DFT results

| Crystal | Space group | Case | Functional | Remark | Result |
|---|---|---|---|---|---|
| monoclinic HfO2 | P21/c | Mg on Hf's site, charge -1, spin 1/2, about C1 symmetry, nucleus: O with 3 Hf at 2.04 to 2.18 Å, 2.71 Å from the atom with the most spin | HSE06 | this charge is never the stable one | a_iso(¹⁷O) -10.4 MHz; b(¹⁷O) in A∥ = a + 2b -8.09 MHz; local spin population from Voronoi analysis 0.045 electrons; N_s↑ − N_s↓ in the atom's PAW sphere 0.002 electrons; site-projected net spin of p character (PAW sphere) 0.041 electrons |
| α-quartz SiO2 | P3221 | Se on O's site, charge +1, spin 1/2, about C1 symmetry, nucleus: O with 2 Si at 1.60 to 1.63 Å, 2.96 Å from the atom with the most spin | HSE06 | - | a_iso(¹⁷O) -5.54 MHz; b(¹⁷O) in A∥ = a + 2b -4.00 MHz; nuclear quadrupole coupling constant of ¹⁷O -5.05 MHz; EFG asymmetry parameter η 0.16; local spin population from Voronoi analysis 0.024 electrons; N_s↑ − N_s↓ in the atom's PAW sphere 0.001 electrons |